crystal; symmetry; functional; volume [Å³ per atom]
Hg12Cd11AuO24; C2/m; r2SCAN; 15.7